First-principles data

compound & space group & system & functional & remark & density of states within about 0.4 eV of the Fermi level [states/eV per atom] \\
\hline
CaCuP & P63/mmc & Pb substituting for Cu, 1 in 8 & r2SCAN & - & 0.259 \\
LaHg & P4/mmm & under +3% of biaxial strain in the (001) plane & LDA & - & 1.077 \\
TiC (titanium carbide) & R-3m & (111) biaxial strain, ε$_{∥}$ = +3% & PBEsol & - & 0.160 \\
Si$_{4}$GeC$_{3}$ & P-43m & - & AM05 & doubtful & 0.121 \\
Y$_{3}$Au$_{2}$ & P4/mbm & neutral H$_{i}$, 30-atom simulation cell & PW91 & - & 1.020 \\
Sn$_{2}$Cu$_{5}$Te$_{7}$ & C2 & In$_{Cu}$ (site 2 of 3), doped with 10% indium & PBEsol & - & 0.243 \\
Mg$_{2}$Y Laves phase & - & - & r2SCAN & - & 0.941 \\
BeGeAsP & Pm & neutral Vac$_{P}$ (next to 3 Be and 1 Ge), 32-atom simulation cell & WC & - & 0.115 \\
ordered Ta$_{0.5}$Nb$_{0.5}$S$_{4}$ & P422 & Se$_{S}$, doped with 6.25% selenium & PBEsol & - & 0.234 \\
WMoN2 & P3m1 & Ta substituting for Mo (site 1 of 2), 25% Ta & r2SCAN & - & 0.316 \\
Ta2WMoP4 & Cm & neutral phosphorus vacancy (next to 1 Mo, 2 Ta and 3 W), cell size N_atoms = 24 & PBEsol & - & 0.484 \\
InGaAsSb & R3m & - & PBE & - & 0.080 \\